DFT results

With GGA-PBEsol, we obtain for ScPb2NbO6 (space group Amm2) (-1% biaxial strain in the (001) plane) an εzz (z normal to the (001) plane) of 0.829 %.

With GGA-PBEsol, we obtain for ZrNbO4 (space group P-4m2) (-1.2% biaxial strain in the (001) plane) an εzz (z normal to the (001) plane) of 0.651 %.